{"compound": "cubic MgRhCuSn", "space_group": "F-43m, #216", "system": "(110) surface plane, film thickness 6.7 Å", "method": "r2SCAN", "remark": "doubtful", "density of states within about 0.2 eV of the Fermi level [states/eV per atom]": 0.478}
{"compound": "hexagonal YZn2Ga", "space_group": "P6_3/mmc, #194", "system": "(10-10) surface plane, film thickness 3.7 Å", "method": "HSE06", "density of states within about 0.2 eV of the Fermi level [states/eV per atom]": 0.599}
{"compound": "hexagonal BaTaSe3", "space_group": "P6_3/mmc, #194", "system": "(10-10) surface plane, film thickness 6.1 Å", "method": "r2SCAN", "density of states within about 0.2 eV of the Fermi level [states/eV per atom]": 0.357}
{"compound": "hexagonal ScAuIn", "space_group": "P6_3/mmc, #194", "system": "(10-10) surface plane, film thickness 4.1 Å", "method": "SOGGA", "density of states within about 0.2 eV of the Fermi level [states/eV per atom]": 0.643}
{"compound": "rhombohedral Ca4Pt3Ag", "space_group": "R-3m, #166", "system": "(10-10) surface plane, film thickness 7.1 Å", "method": "r²SCAN+SOC", "density of states within about 0.2 eV of the Fermi level [states/eV per atom]": 0.304}
{"compound": "ZrTiPdIn", "space_group": "P4mm", "system": "(110) surface, 6.4 Å film", "method": "PBEsol", "density of states within about 0.2 eV of the Fermi level [states/eV per atom]": 0.865}
{"compound": "tetragonal CaNi2In2", "space_group": "I4/mmm, #139", "system": "(100) surface plane, film thickness 8.6 Å", "method": "r2SCAN", "density of states within about 0.2 eV of the Fermi level [states/eV per atom]": 0.644}
{"compound": "VCr5", "space_group": "Cmmm", "system": "(010) surface, 18.0 Å film", "method": "r²SCAN+rVV10", "density of states within about 0.2 eV of the Fermi level [states/eV per atom]": 0.644}
{"compound": "WPd12", "space_group": "Im-3", "system": "(001) surface, 3.7 Å film", "method": "HSE06", "density of states within about 0.2 eV of the Fermi level [states/eV per atom]": 0.369}
{"compound": "orthorhombic MgPtPd4", "space_group": "Cmmm, #65", "system": "(010) surface plane, film thickness 5.8 Å", "method": "r2SCAN", "density of states within about 0.2 eV of the Fermi level [states/eV per atom]": 1.132}
{"compound": "Fe4Ir", "space_group": "I4/m", "system": "(110) surface, 4.6 Å film", "method": "r2SCAN", "density of states within about 0.2 eV of the Fermi level [states/eV per atom]": 0.861, "spin polarisation near the Fermi level [%]": -44.22, "largest spin moment on one atom [μB]": 3.166}
{"compound": "tetragonal Nb8In", "space_group": "I4/mmm, #139", "method": "rMS-RPBEl", "density of states within about 0.2 eV of the Fermi level [states/eV per atom]": 1.030}
{"compound": "Y4Au3Zn", "space_group": "P4/mmm", "system": "(110) surface, 5.0 Å film", "method": "HSE06", "density of states within about 0.2 eV of the Fermi level [states/eV per atom]": 0.801}
{"compound": "trigonal Ba2MgSn6", "space_group": "P-3m1, #164", "method": "MVS", "remark": "doubtful", "density of states within about 0.2 eV of the Fermi level [states/eV per atom]": 0.392}
{"compound": "HfAuAg", "space_group": "P4/nmm", "system": "(100) surface, 6.9 Å film", "method": "PBEsol", "density of states within about 0.2 eV of the Fermi level [states/eV per atom]": 0.692}
{"compound": "orthorhombic Rb2TiF5", "space_group": "Immm, #71", "system": "(010) surface plane, film thickness 12.6 Å", "method": "LDA", "density of states within about 0.2 eV of the Fermi level [states/eV per atom]": 0.527, "spin polarisation near the Fermi level [%]": 96.76, "largest spin moment on one atom [μB]": 1.000}
{"compound": "hexagonal RhSn", "space_group": "P6_3/mmc, #194", "system": "(10-10) surface plane, film thickness 10.1 Å", "method": "PBEsol", "remark": "doubtful", "density of states within about 0.2 eV of the Fermi level [states/eV per atom]": 0.314}
{"compound": "orthorhombic MoPt5", "space_group": "Cmmm, #65", "method": "TM", "density of states within about 0.2 eV of the Fermi level [states/eV per atom]": 1.107}
{"compound": "monoclinic ZrTi4Ir", "space_group": "C2/m, #12", "system": "(100) surface plane, film thickness 12.1 Å", "method": "HSE06", "density of states within about 0.2 eV of the Fermi level [states/eV per atom]": 0.498}
{"compound": "tetragonal Ca3Cu2O4Br2", "space_group": "I4/mmm, #139", "system": "ultrathin sheet, 1L", "method": "HSE12s", "density of states within about 0.2 eV of the Fermi level [states/eV per atom]": 0.109}
{"compound": "IrNi3B2", "system": "(100) film, about 11 Å thick ({111} on the underlying cubic axes), with Co for the outermost Ir", "method": "r2SCAN", "density of states within about 0.2 eV of the Fermi level [states/eV per atom]": 0.460, "spin polarisation near the Fermi level [%]": -7.51, "largest spin moment on one atom [μB]": 1.750}
{"compound": "monoclinic Ag4Cu", "space_group": "C2/c, #15", "method": "HISS", "density of states within about 0.2 eV of the Fermi level [states/eV per atom]": 0.206}
{"compound": "orthorhombic TiPt5", "space_group": "Cmmm, #65", "system": "(100) surface plane, film thickness 5.8 Å", "method": "r2SCAN", "density of states within about 0.2 eV of the Fermi level [states/eV per atom]": 0.684}
{"compound": "Ni2AgIn2", "system": "film, in (11-20) orientation,, ca. 9 Å thick, outermost silver exchanged for cobalt", "method": "HSE06", "density of states within about 0.2 eV of the Fermi level [states/eV per atom]": 0.417, "spin polarisation near the Fermi level [%]": -6.62, "largest spin moment on one atom [μB]": 2.063}